{"compound": "bare (110)-oriented copper surface", "system": "ordered monolayer of the phosphonic acid C18H39O3P (R-PO(OH)2 → RPO3H* + ½ H2, R = octadecyl), 3.72 molecules per nm², 1 per cell", "method": "optB88-vdW on rev-vdW-DF2 geometries", "remark": "not checked against measurements; noisy by about 0.05 eV", "work function of the uncoated surface [eV]": 4.76}
{"compound": "bare (111)-oriented iridium surface", "system": "ordered monolayer of the alcohol C8H18O (R-OH → RO* + ½ H2, R = octyl), 4.49 molecules per nm², 2 per cell", "method": "rev-vdW-DF2", "remark": "not checked against measurements", "work function of the uncoated surface [eV]": 5.79}
{"compound": "bare Ni(111)", "system": "ordered monolayer of the phosphonic acid C18H39O3P (R-PO(OH)2 → RPO3* + H2, R = octadecyl), 3.21 molecules per nm², 1 per cell", "method": "optB88-vdW on rev-vdW-DF2 geometries", "remark": "not checked against measurements; noisy by about 0.05 eV", "work function of the uncoated surface [eV]": 5.39}